First-principles data

Task: estimate the r2SCAN result for an O atom (bonded to 3 In and 1 Zn; 3.01 Å from the defect) at an O vacancy (charge +2; the missing O was bonded to 3 In; nearest metals In at 2.3 Å, In at 2.6 Å, In at 2.7 Å, Ga at 2.8 Å and Ga at 3.1 Å) in amorphous InGaZnO₄ quenched at 3 K/ps (remark: such values missed their lab check; a learned potential made the glass).
Answer: quadrupole coupling C_Q of ¹⁷O -2.86 MHz and field-gradient asymmetry η 0.56